First-principles data

Within HSE06 on r²SCAN geometries, Mo-substituted cubic SrTiO₃ (Pm-3m) ([Mo] = 2.1×10²¹ cm⁻³, 12.5% of Ti sites) (periodic dopants in charge state q = 0, undoped lattice parameters from r2SCAN, w/o SOC) (remark: not checked against measurements; its carriers are neither clearly free nor bound) is found to have a calculated mean energy of the second-lowest majority-spin Mo d gap level relative to the VBM of 3.36 eV, a calculated bottom of the second-lowest majority-spin Mo d level in the gap (above the valence band edge) of 3.19 eV, a calculated top of the second-lowest majority-spin Mo d level in the gap (above the valence band edge) of 3.49 eV, a fractional occupation of the second-lowest majority-channel Mo d level in the gap of 0.0 % and a share on Mo of the second-lowest majority-spin Mo d level in the gap of 58 %.